We ran DFT-r2SCAN on Ti (Fm-3m) and found that its N(E) within ~0.2 eV of EF is 1.552 states/eV per atom, its average vF is 3.519 10⁵ m/s, its isotropic shear modulus μ (Hill approximation) is 39.97 GPa, its Hill-averaged Young's modulus is 107.1 GPa, its elastic constant C11 is 136.9 GPa and its elastic constant C12 is 99.11 GPa. When Ti (P63/mmc) is measured, the shear modulus is 44.8 GPa (polycrystal, annealed) and the Young's modulus is 107 GPa (in tension).